Simulation summary

TeO2 (space group P21/c, monoclinic) by r2SCAN+rVV10 → formation energy from the elements -1.08 eV atom⁻¹ [experiment: TeO2 (P41212): formation enthalpy = -77.1 kcal/mol (298 K)]
intermetallic Y2PdIn (space group Fm-3m, cubic) by DFT-PBEsol → formation energy from the elements -0.64 eV atom⁻¹
intermetallic Li2Mo3Ir15 (space group P2/m, monoclinic) by DFT-r2SCAN → formation energy from the elements -0.26 eV atom⁻¹
KPdH4 (potassium palladium hydride) (space group Cmmm, orthorhombic) by r2SCAN+rVV10 → formation energy from the elements -0.13 eV atom⁻¹
Sc2HfN (scandium hafnium nitride) (space group P63/mmc, hexagonal) by DFT-r2SCAN → formation energy from the elements -1.00 eV atom⁻¹
Pd2AuH2 (palladium gold hydride) (space group I4/mmm, tetragonal) by DFT-r2SCAN → formation energy from the elements -0.09 eV atom⁻¹
ordered K0.5Li2.5Sn (space group R-3m, rhombohedral) by DFT-r2SCAN → formation energy from the elements -0.31 eV atom⁻¹
Cs2BaO2 (cesium barium oxide) (space group P-3m1, trigonal) by r2SCAN+rVV10 → formation energy from the elements -1.84 eV atom⁻¹
PdGeS3 (space group Pmma, orthorhombic) by r2SCAN+rVV10 → formation energy from the elements -0.42 eV atom⁻¹
MoTeO6 (space group Pc, monoclinic) by DFT-r2SCAN → formation energy from the elements -1.48 eV atom⁻¹
TlCl (thallium chloride) (space group Cmcm, orthorhombic) by r2SCAN+rVV10 → formation energy from the elements -1.20 eV atom⁻¹ [experiment: TlCl (Pm-3m): formation enthalpy = -49.37 kcal/mol (298 K)]
intermetallic ThBi2 (space group P4/nmm, tetragonal) by DFT-r2SCAN → formation energy from the elements -0.67 eV atom⁻¹
CaY2H4O2 (space group Imm2, orthorhombic) by r2SCANh → formation energy from the elements -1.84 eV atom⁻¹
ScAlGe (scandium aluminum germanide) (space group P4/nmm, tetragonal) by DFT-r2SCAN → formation energy from the elements -0.55 eV atom⁻¹
TeSe5 (space group P2, monoclinic) by optB86b-vdW → formation energy from the elements 0.00 eV atom⁻¹
BaNiS2 (space group P4/nmm) by DFT-PBEsol → formation energy from the elements -1.30 eV atom⁻¹